DFT results

Calculations on interstitial O at the asymmetric 70° grain boundary (10 -6 -4 1)/(8 -6 -2 -9) in hcp Ru (site ranked 115 of 137 from the most stable by a learned potential, 0.99 solute atoms per nm²) with r²SCAN + Landauer transport (remark: this method missed its lab check on pure metals' clean boundaries) yield an increase in resistance-area product over the clean boundary of 0.068 fΩ m², a specific resistance of 0.828 fΩ m², a mean electron reflection probability for incidence from the (10 -6 -4 1) grain of 53.9 %, a mean electron reflection probability for incidence from the (8 -6 -2 -9) grain of 59.4 % and a Landauer–Büttiker conductance per unit area of 0.6842 ×10¹⁵ S/m².

With r²SCAN-D4//ωB97X-D3(BJ), we obtain for the gas-phase silylation Rh(hfac)(CO)2 + Si2H6 → Rh(SiH3)(CO)2 + SiH3OC(CF3)(CHC(CF3)(O)) (hfac: hexafluoroacetylacetonate) (remark: not checked against measurements) an enthalpy of the singlet transition state for step 2 of 2 relative to the separated reactants at 298 K of 94.0 kJ mol⁻¹.

Calculations on gaseous AsF2 (name: arsenic difluoride) with ωB97X-D3(BJ) yield a ZPE correction of 0.105 eV.

Calculations on solid Ti(C6H10NO2)2(OtBu)2 (C6H10NO2 has SMILES CC([O-])=CC(=O)N(C)C) (C2/c molecular crystal with 2 formula units in the primitive unit cell) with rev-vdW-DF2 yield a volumetric mass density of 1.241 g/cc and a lattice constant along the unique axis of 15.250 Å.